transition-state theory on HSE06-D3(BJ)//r²SCAN+rVV10 (no better than guessing on published processes) predicts that the initial uptake of bis(ethylcyclopentadienyl)ruthenium with no inhibitor on amorphous WO3 with 4.1 OH per nm² (a model of tungsten's native oxide) versus methylated amorphous SiO2 (a model of SiOCH), with 2.8 Si-CH3 and 1.4 OH per nm² (precursor supplied at 10 Pa) (remark: r2SCAN+rVV10 missed its lab check on sticking probabilities; first steps on ideal surfaces, not a film's selectivity; one patch of a glass that a learned potential made; the slab may have a lower form; this approach missed its lab check on selectivity; uptake on SiOCH may be too high; uptake on oxidised W may be too low) has a log₁₀ of the uptake-rate ratio of oxidized W to SiOCH at 250 °C of 10.9 and a log₁₀ of the uptake-rate ratio of oxidized W to SiOCH at 350 °C of 9.3.